DFT results

RPBE//rev-vdW-DF2 gives the reaction NiCp(NO)* → Ni(NO)* + (Cp)* on Al/Ni-terminated NiAl(110) precovered with 10.7 H per nm² (supercell area of 0.94 nm²) (remark: the barrier may be too high, as the path starts above the reactants' lowest state; the saddle has no imaginary mode on a rigid slab; the layer rearranges into a higher form than its reference, and a lower one may exist; the clean surface was searched harder than the layer) a coverage-induced shift of the transition-state energy from its clean-surface value, both relative to the gas phase of 1.83 eV. RPBE predicts that NbN (Fm-3m) (under [110] uniaxial compressive stress) (remark: not checked against measurements; in r2SCAN the structure is unstable, or nearly so, even before it's strained; earlier instabilities weren't tested) has an ideal strength in compression (first peak of true stress vs. strain) of 15.3 GPa and a compressive ε_eng at σ_peak of 6.5 %.